Computed values

DFT (PBEsol) gives diffusion of Ar along the coincidence interface between Rh(111) and Ti-terminated TiN(111) (matched at 16:13 surface cells, rotated by 13.9°, TiN strained by -0.4% and -0.4%) (remark: the same calculation in r2SCAN missed its lab check; an idealized interface) a migration barrier of the pair of substitutional Ar and a vacancy on Rh sites (along [-101]) of 2.39 eV and a migration barrier of the pair of substitutional Ar and a vacancy on Rh sites (along [1-21]) of 2.39 eV.